Calculated properties

PBEsol+DMFT predicts that a neutral vacancy on the O sublattice (site 3 of 8) in monoclinic ScAlNb$_2$O$_8$ (Cm, No. 8) (36-atom cell) has a highest long-lived on-site d-electron moment in the paramagnetic (PM) phase of 1.519 μB and a largest equal-time local magnetic moment of any d shell of 1.949 μB.
vdW-DF-C09 predicts that a nanosheet of FeNb$_2$S$_6$ has a work function of 5.77 eV.